Simulation summary

With PBEsol, we obtain for SrSn2As2 [R-3m] (-0.8% biaxial strain parallel to (0001)) an energy relative to the unstrained cell of 1.180 meV/atom and a mean in-plane stress, positive in tension of -0.857 GPa.